formula, symmetry, system, functional, remark, result
galena (lead sulphide), "Fm-3m, #225", substitutional Rh impurity at the Pb site (Rh_Pb), HSE, a further charge may be stable; this method missed its lab check, "maximum stable charge state, q_max 1 e"
"fluorinated monoclinic HfO2(-111), with 18.3 F per nm², after adding 3.1 HF per nm²", -, "one impact of a neutral 25 eV Ar atom, normal incidence, impact parameter 1.60 Å to F (2.5 Å below the top) and 0.76 Å to another F (3.6 Å below the top), slab at 0 K", r²SCAN molecular dynamics, "the total energy wasn't well conserved; one trajectory, not a mean", maximum E_recoil over all O atoms of the slab 3.03 eV; maximum E_recoil over all Hf atoms of the slab 1.09 eV; maximum E_recoil over all F atoms of the slab 13.66 eV; maximum E_recoil over all H atoms of the slab 0.38 eV
c-indium sesquioxide, -, "N–Ga complex (N_O–Ga_In), charge +2, spin 1/2, on the In site with 6 O at a mean 2.19 Å, about C1 symmetry, nucleus: N with 1 O at 1.36 Å, 1 Ga at 1.92 Å and 1 In at 2.54 Å, part of the defect and with the most spin", HSE, -, l = 1 component of the spin population in the atom's PAW sphere 0.466 electrons
amorphous indium-zinc oxide (1:2 In:Zn), -, "O atom (bonded to 4 Zn; 3.35 Å from the defect) at an O vacancy (charge 0; the missing O was bonded to 1 In and 2 Zn; nearest metals Zn at 1.6 Å, Zn at 1.6 Å, In at 1.9 Å, Zn at 3.3 Å and Zn at 3.4 Å)", HSE06 on r²SCAN geometries, such values missed their lab check; a learned potential made the glass, nuclear quadrupole coupling constant C_Q of ¹⁷O 4.40 MHz
pentatitanium trisilicide, "P6_3/mcm, #193", "Br_i migration, Br at the maximum of the energy profile for [001] diffusion, neighboring 3 Ti", r²SCAN, -, "lower Br vibrational frequency ħω normal to the jump path in a rigid host lattice 34 meV; ħω of Br (stiffer of two modes perpendicular to the path, fixed host) 34 meV"
Ga vacancy near the pseudomorphic Al0.25Ga0.75N/GaN(0001) interface, -, "6.2 Å inside GaN from its Ga-polar (0001) interface with Al0.25Ga0.75N (interface 1), bonded to 4 N", HSE, one site in one model; the defect moves or rebonds away from this site; this method missed its lab check, U_eff (q = +3) 0.80 eV
ordered Hf0.5Zr0.5O2, "Pc, #7", "Y–Ta complex (Y_Zr–Ta_Hf), polar orthorhombic phase, Hf and Zr in alternate (001) planes, charge 0, atom: O with 1 Ta at 1.96 Å, 1 Zr at 2.16 Å and 1 Y at 2.19 Å, 2.0 Å from the defect", PBEsol ΔSCF on r²SCAN geometries, such values missed their lab check, oxygen 1s core-electron binding energy minus its value at the same site in the defect-free lattice 0.08 eV; O 1s core-level binding energy shift relative to the average over O sites in the perfect crystal -0.15 eV
gaseous TaCl3(NEtMe), -, name: trichloro(ethylmethylamido)tantalum, binary-encounter-Bethe (BEB) theory on G0W0 levels//ωB97X-D3(BJ), not checked against measurements, total electron-impact ionization cross section at 8 eV 0.155 Å²; total electron-impact ionization cross section at 10 eV 0.469 Å²; total electron-impact ionization cross section at 12 eV 1.09 Å²; total electron-impact ionization cross section at 15 eV 4.31 Å²; total electron-impact ionization cross section at 20 eV 10.5 Å²; total electron-impact ionization cross section at 30 eV 18.9 Å²
H2O adsorbed on Mo(110) precovered with 1.1 PhMe per nm², -, lateral cell area: 1.75 nm², r²SCAN+rVV10//rev-vdW-DF2, the same calculation in rev-vdW-DF2 missed its lab check on clean surfaces, adsorption energy E_ads (negative = bound) -0.73 eV
a-InGaZnO4 (cooling rate 3 K/ps), -, "Zn atom (bonded to 4 O; 2.42 Å from the defect) (the lower in shift of 2 such) at interstitial H (charge +1; as a hydroxyl; nearest metals Ga at 2.2 Å, Zn at 2.4 Å, Zn at 2.4 Å, Zn at 2.5 Å and In at 2.7 Å)", r²SCAN, "not checked against measurements; a learned potential made the glass; without the cell's charged background, about 0.2 eV higher per unit of positive charge; with the core hole its sign may differ", "Zn 1s BE shift (initial state only) vs. mean Zn BE of the defect-free film -0.10 eV; initial-state contribution to the Zn 1s binding energy shift, referenced to the same atom with no defect present 0.24 eV"
a-In–Ga–Zn–O with cation ratio In:Ga:Zn = 1:4:1, -, "O atom (bonded to 2 Ga and 1 Zn; to 1 In, 1 Ga and 2 Zn without the defect; 3.12 Å from the defect) at an O vacancy (charge +2; the missing O was bonded to 3 Ga; nearest metals Ga at 2.3 Å, Ga at 2.3 Å, Ga at 2.9 Å, Zn at 3.0 Å and Ga at 3.0 Å)", HSE06 on r²SCAN geometries, such values missed their lab check; a learned potential made the glass; includes a lasting rearrangement of the glass, nuclear quadrupole coupling constant C_Q of ¹⁷O 6.05 MHz
a-In–Ga–Zn–O with cation ratio In:Ga:Zn = 1:1:2, -, "In atom (with a share of the trapped electrons; neighbours O at 2.10, 2.19, 2.20 and 2.30 Å; nearest metal Zn at 2.87 Å; 1.86 Å from the defect) at an O vacancy (charge 0; the missing O was bonded to 1 In, 1 Ga and 2 Zn; nearest metals Zn at 1.8 Å, In at 1.9 Å, Zn at 1.9 Å, Ga at 2.5 Å and Zn at 3.4 Å)", r²SCAN ΔSCF, not checked against measurements; a learned potential made the glass, ΔBE(In 3d) relative to the In mean in the defect-free film -0.05 eV
cation-codoped polar orthorhombic ZrO2 containing Ba (3.12% of cation sites) and Nb (6.25% of cation sites), -, "zero external stress, single Zr29Nb2BaO64 SQS cell, concerted ferroelectric switching via tetragonal geometry", GGA-PBEsol, the same calculation in r2SCAN+rVV10 missed its lab check; real films switch at far lower fields, "intrinsic coercive field from the maximum slope of the switching path, forward 10.8 MV/cm; backward intrinsic coercive field (maximum-slope estimate from the switching path) 9.5 MV/cm"
ruthenium monosilicide, "Pm-3m, #221", "La diffusion via vacancies, on the Si sublattice, in a pair with one Si vacancy", optB86b-vdW on r²SCAN geometries, the same calculation in r2SCAN missed its lab check, activation energy of diffusion at a fixed vacancy concentration 1.29 eV
the reactant complex of the gas-phase reaction Si(CH3)2(N(CH3)2)2 + Si(OH)3(Si(OH)3) → Si(CH3)2(N(CH3)2)(Si(OH)3) + Si(OH)3(N(CH3)2), -, "singlet; second reactant: a molecular model of an oxygen vacancy, which is an Si-Si bond; surface modeled: silica", ωB97X-D3(BJ), -, "entropy minus the summed entropies of the isolated reactants, all at 1 bar and 298 K -211.9 J/(mol K); total Hirshfeld charge of the reactant 1 fragment 0.22 e"
the reaction Rh(C2H4)2Cp(g) + 1/2 CH3OH(g) → Rh(s) + CpH(g) + 2 C2H4(g) + 1/2 HCHO(g), -, -, rev-vdW-DF2, "this method missed its lab check, putting depositions too far uphill", "electronic energy change of the reaction, ΔE 0.89 eV; Gibbs reaction energy at 200 °C, all gases at 1 bar each -0.76 eV; Gibbs reaction energy at 300 °C, all gases at 1 bar each -1.07 eV; Gibbs reaction energy at 400 °C, all gases at 1 bar each -1.38 eV"